{"formula": "Sr3In4Ge2 (110)", "sg": "C2/m", "case": "t_film = 17.2 Å", "xc": "r2SCAN", "surface formation energy [J/m²]": 0.68}
{"formula": "ZrIrGa5", "sg": "P4/mmm", "xc": "r2SCAN", "mean density of states in a window of roughly ±0.4 eV centred on EF [states/eV per atom]": 0.341}
{"formula": "ordered BeHgS0.5Te1.5", "sg": "Pmm2", "case": "neutral sulfur vacancy (V(S)), supercell of 32 atoms", "xc": "r2SCAN+D4", "total magnetic moment per cell [μ_B]": 0.000, "maximum spin magnetic moment on a single atom [μ_B]": 0.000}
{"formula": "double perovskite La2NiRuO6 (010)", "case": "t_film = 8.5 Å", "xc": "PBEsol", "remark": "doubtful", "surface formation energy [J/m²]": 1.26}
{"formula": "MgZnSi2P4", "sg": "I-4", "xc": "PET-OMat-S (machine-learned potential)", "E_f [eV/atom]": -0.37}
{"formula": "Cs2PbBrI3", "sg": "Immm", "xc": "MACE-MPA-0 (machine-learned potential)", "average volume per atom [Å³ per atom]": 53.3}
{"formula": "NbSi2C3", "sg": "Cm", "case": "nitrogen-for-carbon substitution (N(C)) (next to 2 Nb and 2 Si), 1 of 15 replaced", "xc": "r2SCAN+SOC", "mean density of states in a window of roughly ±0.4 eV centred on EF [states/eV per atom]": 0.316}
{"formula": "CrSbS3", "sg": "Pnma", "case": "bromine-for-sulfur substitution (Br(S)) (next to 2 Cr and 1 Sb), 1 of 24 replaced", "xc": "r2SCAN+rVV10", "remark": "doubtful: it includes the strain energy of another functional's geometry", "ΔE_sub [eV]": 0.39}
{"formula": "ordered CdS0.2Se0.8 (100)", "sg": "I-4", "case": "t_film = 9.5 Å", "xc": "HSE06", "surface formation energy [J/m²]": 0.62}
{"formula": "MoOCl3", "sg": "P21/c", "case": "neutral oxygen vacancy (V(O)), supercell of 40 atoms", "xc": "LDA", "remark": "doubtful: the moment doesn't fit the electron count, so bands are partly filled on this k-mesh", "total magnetic moment per cell [μ_B]": 9.811, "maximum spin magnetic moment on a single atom [μ_B]": 2.272}
{"formula": "ZrTi3NbN5", "sg": "R3m", "case": "neutral N vacancy (site 2 of 5), 40-atom cell", "xc": "PBEsol", "mean density of states in a window of roughly ±0.4 eV centred on EF [states/eV per atom]": 0.403}
{"formula": "ordered Mg0.25Hg0.25Zn0.5S", "sg": "I-42m", "case": "indium-for-mercury substitution (In(Hg)), 1 of 4 replaced", "xc": "PBEsol", "ΔE_sub [eV]": 0.31}
{"formula": "PtTe", "sg": "R-3m", "case": "aluminum-for-platinum substitution (Al(Pt)), 1 of 14 replaced", "xc": "r2SCAN+D3(BJ)", "ΔE_sub [eV]": 0.40}
{"formula": "ZrPtSi", "sg": "P63mc", "case": "(10-10) surface, 3.6 Å film", "xc": "HSE12s", "WF [eV]": 4.68}
{"formula": "CaIn2Ge2", "sg": "P-3m1", "case": "sodium-for-calcium substitution (Na(Ca)), 1 of 6 replaced", "xc": "HSE06", "ΔE_sub [eV]": 1.41}
{"formula": "orthorhombic VIr (100)", "case": "t_film = 11.5 Å", "xc": "r2SCAN+SOC", "mean density of states in a window of roughly ±0.2 eV centred on EF [states/eV per atom]": 0.957}